AgAlTeS (space group Cc), (110) surface, ending in Te over Al, from the bulk band edges / r2SCAN+rVV10 / valence band maximum below the vacuum level 5.78 eV